First-principles data

Calculations on the pre-reactive complex for gas-phase ligand exchange between WHCl5 and BH3 to form WH2Cl4 and BH2Cl (S = 0) with ωB97X-D3(BJ) yield a r(B–Cl) for the bond made in the reaction of 2.12 Å and a MBO(B–Cl) for the bond formed during the reaction of 0.53.

With r²SCAN ΔSCF on r²SCAN+rVV10 geometries, we obtain for a surface Hf atom (bonded to 6 O and H; 2.0 Å below the adsorbate-free surface's top heavy atom) beside the adsorbed product of the step O-H* + SiH3(NiPr2) → O-SiH3* + HNiPr2 on hydroxylated monoclinic HfO2(-111), with 2.3 terminal OH, 2.3 bridging OH and 2.3 H2O per nm² (coverage 0.76 per nm²) (remark: its lab check passed, but had no case like this; the product may have lower forms; less sure for a transition metal in a compound) a Hf 4f7/2 relative binding energy (substrate line set to zero) of 0.25 eV, an initial-state Hf 4f7/2 chemical shift referenced to the substrate signal of 0.16 eV and a Hf 4f7/2 final-state shift vs. the substrate line of 0.09 eV.

Calculations on Ta dissolved in vanadium nitride (V2N) (space group P-31m) (chemical potentials bounded by the elemental phases or spontaneous vacancy formation, competing compounds not considered) with optB86b-vdW on r²SCAN geometries (remark: the same calculation in r2SCAN missed its lab check) yield an equilibrium E_a for V-vacancy-assisted diffusion from the ground-state site, V-rich of 5.42 eV and an equilibrium activation energy for diffusion by the V vacancy mechanism, relative to its most stable site (N-rich limit) of 3.78 eV.

Calculations on Zn-Te bond breaking by HF(aq) in ZnTe modeled as a Zn(OH)(H2O)2-TeH cluster (3 additional explicit H₂O, etchant at 1 mol L⁻¹, path starting with binding of the new group at the metal center) with r²SCAN-D4/SMD//B3LYP-D4 (remark: this method missed its lab check; a structure keeps a stray imaginary mode; includes the metal's uptake of water; the metal may hold too few waters) yield a relative free energy of TS2 at 25 °C (Zn-Te cleavage, separated reactants taken as zero) of 7.2 kJ/mol.

Calculations on a primary P recoil in indium phosphide (InP) (space group F-43m) (one simulation of a primary knock-on atom with 4 bonds to indium, 0 K cell of 144 atoms, launched with 10.9 eV roughly 3° off [100] and 52° from head-on toward a bonded neighbor, launch line passing 1.9 Å from the indium atom 4.5 Å ahead) with RPBE on r²SCAN geometries (remark: not checked against measurements) yield a max. PE over trajectory frames (perfect lattice taken as zero) of 8.73 eV.

Calculations on a surface Pt atom (bonded to 9 Pt, and to O of the adsorbate; 0.1 Å above the adsorbate-free surface's top heavy atom; one of 3 alike) beside reacted H2O2 (split into 2 × OH (on Pt)) on bare (111)-oriented platinum surface (surface concentration Γ = 0.94 nm⁻²) with r²SCAN ΔSCF on r²SCAN+rVV10 geometries (remark: other products may be lower) yield a binding energy of the Pt 4f7/2 photoemission line (zero at the Fermi level, calibrated using one measured line) of 71.22 eV, a Pt 4f7/2 relative binding energy (substrate line set to zero) of 0.16 eV, an initial-state Pt 4f7/2 chemical shift referenced to the substrate signal of 0.04 eV and a Pt 4f7/2 final-state shift vs. the substrate line of 0.12 eV.

Calculations on antisite N on the O sublattice neighboring a C-for-N substitution in sinoite (Si2N2O) (most stable geometry for each charge state) with HSE06 (remark: not checked against measurements) yield a relaxation volume in charge state 0 of -0.2 Å3, a dE_f/dε for biaxial strain in the (001) plane, tension positive, q = 0 of 91 meV/% and a slope of defect formation energy vs. axial tensile strain, uniaxial stress in the [100] direction, q = 0 of 111 meV/%.

Calculations on an In atom (bonded to 5 O; 2.96 Å from the defect) at interstitial H (charge +1; as a hydroxyl; nearest metals Zn at 2.5 Å, In at 2.8 Å, In at 2.9 Å, In at 3.0 Å and In at 3.0 Å) in In-Ga-Zn oxide (amorphous, 10:1:1 metal atomic ratio) with HSE06 on r²SCAN geometries (remark: such values missed their lab check, which had only other elements; a learned potential made the glass; the structure isn't a minimum in HSE06; includes a lasting rearrangement of the glass) yield a C_Q(¹¹⁵In) of -208 MHz.

Calculations on a loss peak (mostly the O-H stretch of OH bonded to two Al) in the infrared difference spectrum (after less before, reacting groups only, field normal to the surface, 20 cm-1 line width) of the step Ru(chd)(CO)3 → Ru(chd)(CO)2* + CO (chd = 1,3-cyclohexadiene) on hydroxylated α-Al2O3(0001) surface with 15.3 bridging OH groups per nm² (cell covering 1.4 square nanometres) with r²SCAN+rVV10 (remark: such values missed their lab check in r2SCAN+rVV10; the product may have lower forms) yield a harmonic frequency of 3806 1/cm.

Calculations on a hydroxyl's O at an O vacancy holding two H (charge +2) in amorphous In-Ga-O with In:Ga = 1:2 with LAK on r²SCAN geometries (remark: such values missed their lab check; a learned potential made the glass; some sites aren't minima in HSE06; some sites include a lasting rearrangement of the glass) yield a mean absolute ¹⁷O NQCC (C_Q) of 8 oxygen sites of 6.15 MHz, a smallest magnitude of C_Q = e²qQ/h for ¹⁷O among 8 sites of 4.60 MHz, a maximum magnitude of the ¹⁷O quadrupolar coupling constant C_Q over 8 sites of 7.37 MHz and a ¹⁷O C_Q magnitude std. dev. (1σ, 8 sites) of 0.95 MHz.

With r2SCAN, we obtain for Pd-doped Ir Σ5 (310)[001] symmetric tilt grain boundary (fcc) (Ir substitutional site, 0.6 Å off the boundary plane, 1 solute/0.94 nm²) (remark: this method missed its lab check) an E_seg vs. substitutional solute in bulk Ir (E_seg < 0: segregation favored) of -0.10 eV.

With rev-vdW-DF2, we obtain for the band of the O-H stretch of weakly hydrogen-bonded OH bonded to three La (the higher in wavenumber of 2 such; 2 modes per cell) at the reacting site after the step O-H* + HfCl4 → O-HfCl3* + HCl on hydroxylated (0001) face of La2O3 in the hexagonal phase with an areal density of 10.0 OH per nm² (cell covering 1.2 square nanometres) (remark: one of several forms of this termination; the product may have lower forms) an average bond length for the stretching mode of 0.974 Å.